Simulation summary

EAM (force field) predicts that TaW5Mo4 [P4/mmm] has a bulk modulus of 284 GPa.
r²SCAN+rVV10 predicts that orthorhombic NaNCO [Cmcm] has a bulk modulus of 33 GPa.
HSE06 gives Al2SSeTe [Cm] a bulk modulus of 28 GPa.
MACE-MPA-0 (machine-learned potential) gives tetragonal CoNi$_3$Cu$_3$ [I4mm] a bulk modulus of 169 GPa.